DFT results

## Sb4S3SeTe2 [Pm]
PET-OMat-S+D3(BJ) (machine-learned potential) results
lowest optical-branch frequency at the BZ center (negative for an imaginary mode): 33.65 1/cm

## gadolinium nickel silicide GdNiSi [P4/nmm]
PET-OMat-S (machine-learned potential) results
lowest optical-branch frequency at the BZ center (negative for an imaginary mode): 99.29 1/cm

## germanium carbide [P-6m2], two-dimensional (2D) nanosheet, 1 layer thick
rev-vdW-DF2 results
lowest optical-branch frequency at the BZ center (negative for an imaginary mode): 286.1 1/cm

## CoAg intermetallic [P4/nmm]
PET-OMat-S (machine-learned potential) results
lowest optical-branch frequency at the BZ center (negative for an imaginary mode): 85.18 1/cm

## Ag2In5 intermetallic [C2/m]
PET-MAD-S 1.6 (machine-learned potential) results
lowest optical-branch frequency at the BZ center (negative for an imaginary mode): 36.58 1/cm

## PbSnSSe [R3m]
GGA-PBE results
lowest optical-branch frequency at the BZ center (negative for an imaginary mode): 25.83 1/cm

## Y2CoAgBi2 intermetallic [R3m]
PET-OMat-S (machine-learned potential) results
lowest optical-branch frequency at the BZ center (negative for an imaginary mode): 70.74 1/cm

## hafnium zirconium nitride Hf3Zr2N5 [Immm]
GGA-PBEsol results
lowest optical-branch frequency at the BZ center (negative for an imaginary mode): 103.6 1/cm